Q: What does GFN1-xTB (tight binding) give for WSi5C6 (P3m1)?
A: The bulk modulus is 195 GPa.

Q: What does DFT-PBEsol give for Si₂TiZr (Pmc2₁, #26)?
A: The bulk modulus is 152 GPa.

Q: What does DFT-HSE06 give for CuNiPdSn₂ (P3m1, #156)?
A: The bulk modulus is 118 GPa.

Task: estimate the DFT-HSE06 result for La3AsS2 (Immm).
Answer: bulk modulus 80 GPa